DFT results

According to r2SCAN, Ag2Si2O5 (P2_1, monoclinic) has a formation enthalpy of -2.02 eV per atom.
According to r2SCAN, wurtzite LaN (P63mc) has a formation enthalpy of -1.50 eV per atom. When LaN (rock salt, Fm-3m) is measured, the formation enthalpy is -302 kJ/mol.